With r²SCAN+rVV10+SOC, we obtain for Rh₄Y₃Zr (P4/mmm) a N(E) within ~0.4 eV of EF of 0.547 states/eV per atom.
With r²SCAN+D3(BJ), we obtain for a neutral S-site vacancy (VS) (next to 1 Pt and 2 Sn) in PtS₈Sn₂Ti (P2/m) (supercell size: 24 atoms) a N(E) within ~0.4 eV of EF of 0.184 states/eV per atom.
With PBEsol, we obtain for GeNi₃ (P6₃/mmc) a N(E) within ~0.4 eV of EF of 0.855 states/eV per atom.
Calculations on LuPd₄ (I4/m) with r²SCAN+SOC yield a N(E) within ~0.4 eV of EF of 0.423 states/eV per atom.